Computed values

crystal	symmetry	case	method	remark	result
AgCuCdSiSe4	I-4, #82	Bi dopant on a Cd site (Bi_Cd), on 1 of 4 sublattice sites	GGA-PBEsol	doubtful	net magnetic moment of the simulation cell (spin only) 0.185 Bohr magnetons; maximum local spin moment 0.054 Bohr magnetons
CoPbO6At	P312, #149	(11-20) surface plane, 7.8 Å thick	r2SCAN meta-GGA	-	theoretical Eg 0.32 eV
SrCa2As2	P-3m1, #164	Bi dopant on a Ca site (Bi_Ca), on 1 of 12 sublattice sites	SCAN+rVV10	doubtful: it includes the strain energy of another functional's geometry	substitution energy E_sub 2.71 eV
CaPd4In2	I4/mcm	(100) surface, 7.9 Å film	r2SCAN meta-GGA	-	surface energy γ 1.22 J/m²
Sr2Pb	Pnma, #62	(001) surface plane, 20.2 Å thick	r2SCAN meta-GGA	-	E_vac − E_VBM 2.57 eV
Sr2AlGeBi	P21/m, #11	-	WC	-	volume 30.8 Å³/atom
HfZr2S2Te2Se2	Cm, #8	-	MACE-MPA-0 (machine-learned potential)	doubtful: it includes the strain energy of another functional's geometry	excess enthalpy over a mechanical mixture of Cm HfZr2S2Se4 and Cm HfZr2S2Te4 0.744 meV/atom
BaPt2Zn4	-	(100)-oriented slab, thickness ≈ 8 Å, indices referred to the ordered cell, Ga substituted for the outermost Zn	HSEsol	-	theoretical Eg 0.00 eV
Fe2Co	P-3m1	Ga substituting for Co, 1 in 9	GGA-PBEsol	-	a 3.967 Å; unit cell dimension c 2.437 Å; ⟨dNN⟩ (dopant site, 8-fold coordination) 2.472 Å; atomic volume change ΔΩ/Ω0 0.319 %
LiSrHTa2O7	Ama2	Ru substituting for Ta (6-fold site), 12.5% Ru	HSE06 hybrid DFT	doubtful: differences from other cells or methods may come from unequal k-meshes, smearings or other settings	maximum local spin moment 1.746 Bohr magnetons
LaRhNiSnAs	P4/nmm, #129	(100) surface plane, 4.3 Å thick	HSEsol	doubtful: it includes the strain energy of another functional's geometry	surface energy γ 1.21 J/m²
Pt4GaSn	P4/mmm, #123	neutral Pt-on-Ga antisite defect (Pt_Ga), 24-atom host supercell, chemical potentials taken from the elemental phases	MACE-MPA-0 (machine-learned potential)	-	defect formation energy 2.63 eV